DFT results

When a vacuum-separated Hf0.5Zr0.5O2 (101) slab containing 8 cation planes and constructed from the tetragonal structure (space group P42/nmc) (indices in the a, b, c = 3.6, 3.6, 5.2 Å setting, Hf/Zr alternating plane by plane, after adsorption of 4 H2O per side per 45 Å² cell) is calculated with r2SCAN on r2SCAN+rVV10 geometries (remark: not checked against measurements), the formation energy relative to monoclinic P21/c bulk and gas-phase H2O at 0 K is 57.7 meV per cation and the bulk energy of the parent phase with respect to monoclinic P21/c bulk is 114.1 meV per cation. We ran PBEsol on r2SCAN+rVV10 geometries on a freestanding (-111)-oriented monoclinic HfO2 (P21/c) thin film with a thickness of 2 cation layers (H2O uptake: 4 per 44 Å² per face) (remark: not checked against measurements) and found that its formation energy relative to monoclinic P21/c bulk and gas-phase H2O at 0 K is -349.1 meV per cation. When a freestanding (011)-oriented monoclinic ZrO2 (P21/c) thin film with a thickness of 8 cation layers (H2O uptake: 2 per 38 Å² per face) is calculated with PBEsol on r2SCAN+rVV10 geometries (remark: not checked against measurements), the formation energy relative to monoclinic P21/c bulk and gas-phase H2O at 0 K is 45.9 meV per cation.